We ran PBE+U on a Sn_Bi center in lithium niobium bismuth oxide Li2NbBiO6 [R3] (1 in 4) (remark: doubtful) and found that its total spin moment per cell is 0.972 μ_B.
When a Hg_Li center in ferroelectric LiO3Ta (1 in 14) is calculated with DFT (PBEsol), the total spin moment per cell is 1 μ_B and the maximum atom-resolved spin moment is 0.393 μ_B.